Computed values

When electrons as charge carriers in Sr4PtTi3O12 (P4/m, No. 83) is calculated with HSE06+SOC, the peak relaxation-time-normalized power factor at 300 K is 7.3 ×10¹⁰ W/(m K² s), the peak relaxation-time-normalized power factor at 600 K is 22 ×10¹⁰ W/(m K² s) and the peak relaxation-time-normalized power factor at 900 K is 43 ×10¹⁰ W/(m K² s).
We ran r2SCAN+SOC on positive charge carriers (holes) in Sr(BrO3)2·H2O (C2/c, No. 15) (remark: The holes are so heavy that they may hop rather than move in bands, which the calculation assumes) and found that its peak relaxation-time-normalized power factor at 300 K is 10 ×10¹⁰ W/(m K² s), its peak relaxation-time-normalized power factor at 600 K is 11 ×10¹⁰ W/(m K² s) and its peak relaxation-time-normalized power factor at 900 K is 11 ×10¹⁰ W/(m K² s).